crystal & space group & method & result \\
\hline
Li2Ga2TiGeO8 & P2221, no. 17 & DFT-r2SCAN & depth of the self-trapped hole's level 1.95 eV; hole self-trapping energy 0.77 eV \\
indium niobium tungsten selenide InNbW3Se8 & P63/mmc, no. 194 & DFT-r2SCAN & net magnetic moment 0.0 μB per atom \\